First-principles data

MACE-MPA-0 (machine-learned potential) predicts that MgCl2 (P42/mnm) (-2% biaxial strain in the (001) plane) has an energy relative to the unstrained cell of 3.208 meV/atom and a mean in-plane stress, positive in tension of -1.186 GPa.